Calculated properties

Calculations on a shorted metal-ferroelectric-metal structure of Pca2_1 Hf₀.₅Zr₀.₅O₂(111) with Ru(0001) as top and bottom electrodes (6 cation planes thick, ordered alloy, hcp Ru strained to fit the film, abrupt single-domain model, polarization counted from cubic fluorite, polarized from bottom to top, with one O vacancy just above cation plane 1 from the bottom (by its place in the cubic fluorite), on a site that is fourfold in the bulk, one per 45 Å², neutral cell) with r²SCAN+rVV10 (remark: not checked against measurements) yield a vacancy formation energy E_f (O₂ reference at 0 K, no correction) of 5.00 eV, a defect-induced Bader electron gain of the bottom electrode's own atoms of 0.81 and an electrons transferred from defect to top-electrode atoms (Bader) of 0.04.
With ωB97X-D3(BJ), we obtain for the transition state for the gas-phase protolysis reaction Co(CH₂CHCH₂)(CO)₃ + HCOOH → Co(HCOO)(CO)₃ + CH₃CHCH₂ (along the singlet reaction coordinate) a H-C distance (forming bond) of 1.34 Å and a MBO(H···C) for the bond being formed of 0.55.
Calculations on the reaction MoCp2* → Mo(cyclo[CCHCHCHCH])(Cp)* + H* on Mo(321) with optB88-vdW//rev-vdW-DF2 (remark: this method puts whole depositions too far uphill) yield a reaction energy for separately adsorbed reactants and products of -0.73 eV.
With harmonic transition-state theory on rev-vdW-DF2, we obtain for the reaction Al(N(CH3)2)(C2H5)2* → Al(N(CH3)2)(C2H5)* + C2H5* on Al-terminated Al3Ta(110) (remark: this method missed its lab check on barriers; no saddle was found on the path) a log10 of the forward rate coefficient in s⁻¹ at 200 °C of 12.1, a log10 of the forward rate coefficient in s⁻¹ at 300 °C of 12.4, a log10 of the forward rate coefficient in s⁻¹ at 400 °C of 12.7, a log10 of the site-normalized backward rate constant in s⁻¹ at unit coverages, 300 °C of 11.5 and a log10 of the reactive sticking coefficient at 300 °C of 0.0.
Calculations on the gas-phase dissociative ionization e⁻ + B(SMe)3 → B(SMe)2⁺ + SMe + 2 e⁻ with PBE0-D3(BJ)//ωB97X-D3(BJ) (remark: not checked against measurements) yield a minimum energy thermochemically required for the reaction at 0 K of 10.58 eV.
With ωB97M-V//ωB97X-D3(BJ), we obtain for gaseous W(iPr)Cl5 (name: pentachloro(isopropyl)tungsten) (remark: not checked against measurements) an IP_vert of 9.72 eV, an IE_ad (rearranged cation structure) of 6.95 eV and a vertical EA of 3.57 eV.
Calculations on the recoil ejection of Si from the surface of Si(111), with one CH3 on each top Si atom (kick along the outward normal to the Si atom, which has 4 Si-Si bonds to the surface and lies 3.09 Å below the highest atom, 1.15 nm² cell at 0 K, one trajectory after a recoil of 16.5 eV) with r²SCAN molecular dynamics yield an outward z-displacement of Si at time 49.76 fs of 3.54 Å, an outward z-displacement of Si at time 64.76 fs of 4.04 Å, an outward z-displacement of Si at time 87.26 fs of 4.50 Å, an outward z-displacement of Si at time 211.76 fs of 5.02 Å and an outward z-displacement of Si at time 247.76 fs of 5.51 Å.
With scalar-relativistic r²SCAN, we obtain for an isolated neutral Ga–Xe atom pair (for the lowest-energy unrestricted determinant found) a net number of unpaired electrons at 1.3 Å of 1, a net number of unpaired electrons at 1.4 Å of 1, a net number of unpaired electrons at 1.5 Å of 1, a net number of unpaired electrons at 1.6 Å of 1, a net number of unpaired electrons at 1.8 Å of 1 and a net number of unpaired electrons at 2 Å of 1.
Calculations on the Si–Si oxidation reaction between the HO₂⁻ anion and the SiHF₂–SiH₃ molecular cluster model of silicon in water (stepwise oxidation mechanism, 3 additional explicit waters, etchant concentration 1 mol/L) with PBE0-D3(BJ)/SMD//B3LYP-D4 (remark: this method missed its lab check; the change with temperature is unreliable; another path, with a much lower barrier, may be taken instead) yield a log10 k (Eyring, per bond, k in s⁻¹, 80 °C, 1 M etchant) of 7.5.
With DFT-HSE06, we obtain for an O atom (bonded to 3 Al at 1.78 to 1.81 Å; 1.7 Å into the amorphous Al2O3 from the interface at the C face (000-1) of 4H-SiC) in a stack of heterostructure of Al₂O₃ on 4H-SiC with (0001) substrate orientation (remark: one small model of the interface) a ground-state IAO charge of O of -0.89 e.
With harmonic transition-state theory on RPBE//rev-vdW-DF2, we obtain for splitting of SiH(CH₃)₃* into SiH(CH₃)₂* and CH₃* on the (0001) face of ruthenium with preadsorbed silicon at 11.8 × 10¹⁴ cm⁻² (cell cross-section 1.02 nm^2) (remark: the surface itself rearranges; the layer rearranges into a lower form than its reference; the barrier may be too high, as the path starts above the reactants' lowest state; counts from the reactant's rearranged layer; the top may be too high, as its layer is in a higher form than the reactant's; may be too fast, as any rise to the separated fragments isn't counted; the reactant is unbound in this method, so this means little) a log10 of the forward rate coefficient in s⁻¹ at 200 °C of -5.6, a log10 of the forward rate coefficient in s⁻¹ at 300 °C of -2.6 and a log10 of the forward rate coefficient in s⁻¹ at 400 °C of -0.5.
With r²SCAN+rVV10, we obtain for the reaction Si-O + H2 → Si-H + H-O of one molecule with one Si-O bond in OSG network (SiCOH) of composition Si₂₂C₂₂O₃₃H₆₆ with as many CH3 groups as silicon atoms (at one 1.63 Å bond selected for a low product energy, attacked Si coordinated by 3 O and 1 C, leaving O by 2 Si, Si–O–Si angle 135°) (remark: barely checked against measurements; the glass is a bond-switching model; probably about 0.2 eV too low, to judge by coupled cluster on molecules) a barrier height ΔE‡ relative to the infinitely separated molecule and glass of 2.52 eV and an activation energy relative to the molecule's lowest-energy state next to the bond of 2.27 eV.
Calculations on the coincidence interface of Al3Sc(111) with two sheets of graphene (graphene strained by 1.8% and 1.8% to fit a 3:16 surface-cell match at 30° rotation) with r²SCAN+rVV10 (remark: not checked against measurements; an idealized interface) yield a work of separation between the interfacial Al₃Sc layer and the rest of the Al₃Sc of 2.62 J m-2.
With RPBE//r²SCAN+rVV10, we obtain for the ligand transfer F* + SiCl4 → Cl* + SiFCl3, which hands Cl to the added Al atom (originally bonded to 5 F; already with 2 Cl in place of as many F) on α-AlF3(01-12) with one added AlF3 unit (1.92 nm² cell) (remark: r2SCAN+rVV10 missed its lab check on barriers; a higher saddle may lie on the way; other bonds change too; the barrier may be largely the molecule's release from another site; the product has a lower form) an overall barrier including desorption (largest rise from any state to a later one) of 1.37 eV.
Calculations on the conversion of adsorbed ethylcyclopentadiene to surface-bound ethylcyclopentadienyl and atomic hydrogen on Rh(111) (EtCpH: 1-ethylcyclopentadiene) with RPBE//rev-vdW-DF2 (remark: not checked against measurements) yield a reaction energy for separately adsorbed reactants and products of -0.53 eV.
Calculations on a bilayer of GaSe-type In2SSe (Se-In-In-S from the bottom) on InSe sliding from AbbA BaaB to AbbA CbbC stacking (stacking notation starts at the bottom, capitals mark anions, common in-plane lattice imposed on the layers) with optB86b-vdW (remark: not checked against measurements; sensitive to the choice of valence shells) yield an interlayer binding energy (in AbbA CbbC stacking) of 19.05 meV/Å², a sliding barrier (out of AbbA CbbC stacking) of 21.08 meV per unit cell, a sliding barrier per area (out of AbbA CbbC stacking) of 1.535 meV/Å², a sliding barrier (out of AbbA BaaB stacking) of 15.76 meV per unit cell and a peak interlayer shear stress (out of AbbA CbbC stacking) of 337 MPa.
Calculations on Ru migration by the vacancy mechanism in TiN in Fm-3m (on Ti's site, paired with a vacancy of Ti) with DFT-r2SCAN (remark: not checked against measurements; activation energies built on it missed their lab check) yield a migration barrier in all three dimensions of 3.63 eV and a highest saddle-point energy for solute jumps, relative to the most stable solute–vacancy pair of 2.96 eV.
Calculations on 3C-SiC (F-43m) with Sb on 3.12% of the C sites (1.5×10²¹ cm⁻³) (periodic array of neutral dopants, at the undoped r2SCAN lattice, no spin-orbit coupling) with HSE06 on r²SCAN geometries (remark: not checked against measurements) yield a dopant-induced energy shift of the lowest-lying state split from the valence-band edge of -0.482 eV, a spectral weight in the lowest-energy level arising from valence band edge splitting of 45 %, an energy shift upon doping of the second-lowest component of the split valence band maximum of 0.434 eV and a weight of the second-lowest split VBM level in the spectral function of 52 %.
Calculations on Hf-substituted rutile TiO₂ (1 Hf_Ti per 8-f.u. cell) ((001) epi film, biaxial strain 0%, SG C2/m, ideal rutile axes a ≤ b) with PBEsol on r²SCAN+rVV10 geometries (remark: not checked against measurements) yield a mean Born dynamical charge of oxygen in the a direction of -3.00 e, an average Born dynamical charge of O along b of -3.00 e and a mean Born effective charge Z*cc of O of -3.67 e.
Calculations on a 3-atom Mo cluster on bare RuAl(110) (unreacted with the surface) with r²SCAN+rVV10 (remark: this method missed its lab check; the program warned about an electronic state; the slab's magnetism may be an artefact) yield an energy of the heaped or upright form less the flat-lying form of 2.48 eV.
Calculations on an O atom (bonded to 2 In, 1 Ga and 1 Zn at 1.90 to 2.40 Å) in amorphous InGaZnO₄ with a low mass density of 5.53 g cm⁻³ (defect-free, melt-quenched sample 1) with DFT-r2SCAN (remark: such values missed their lab check; a learned potential made the glass) yield a C_Q (e²qQ/h) of ¹⁷O of 2.89 MHz and an electric field gradient asymmetry parameter of 0.74.
With transition-state theory on r²SCAN+rVV10, we obtain for the reaction O-H* + TiCl4 → O-TiCl3* + HCl at a full inhibitor layer of acetic acid (bound by AcOH + OH* → C2H3O2* + H2O; 3.4 per nm²) on a-SiO₂ slab with 4.1 surface OH per nm² (1.45 nm² supercell, gas pressure 10 Pa) (remark: not checked against measurements; one patch of a glass that a learned potential made; the slab has a lower form; with estimated vibrations) an Arrhenius activation energy Ea with the adsorbed state as initial state, T = 250 °C of 1.38 eV, a log10 of the first-order pre-exponential factor for reaction of the adsorbed species in s⁻¹ at 250 °C of 13.1, a log10 of the forward rate constant from the adsorbed state (s⁻¹) at 250 °C of -0.2, a log10 kr (reverse reaction, kr in s⁻¹) at 250 °C of 7.1 and a log10 of the probability of reaction per gas-surface collision at 250 °C of -9.8.
Calculations on single Ru atom on freestanding 1H-NbS₂ monolayer with one S vacancy in the top S layer with r²SCAN+rVV10 on rev-vdW-DF2 geometries (remark: this method missed its lab check; noisy, as this method makes the sheet falsely magnetic) yield an Eb at the lowest-energy site, relative to the free atom (positive = bound) of 5.30 eV, a ΔETS for atom permeation, referenced to the gas-phase atom of -3.22 eV, a ΔE at the most stable site, relative to an adatom on the defect-free sheet of -0.77 eV and a saddle-point energy for permeation through the sheet, relative to an adatom on the pristine sheet of 1.31 eV.
Calculations on an O atom (bonded to 1 In and 3 Zn at 1.93 to 2.26 Å) in amorphous In-Zn oxide (In:Zn = 1:5) (defect-free, quenched sample 1) with LAK on r²SCAN geometries (remark: such values missed their lab check; a learned potential made the glass; the sign means little, as η is near 1) yield a C_Q (e²qQ/h) of ¹⁷O of 0.73 MHz.